Task: estimate the PET-OMat-S (machine-learned potential) result for Sc3Al2N5 (R-3m).
Answer: mean atomic volume 10 Å3/atom

Q: What does PBE+D4 give for Ga₄NAs₃ (P3m1, no. 156)?
A: The mean atomic volume is 20 Å3/atom.

Q: What does MACE-MPA-0 (machine-learned potential) give for GeZr₄O₁₀ (I4/mmm, no. 139)?
A: The mean atomic volume is 11 Å3/atom.

Q: What does GFN1-xTB (tight binding) give for Al₄PAs₂Sb (Pm, no. 6) (uniaxial [001] strain of +1.6%)?
A: The mean atomic volume is 22 Å3/atom.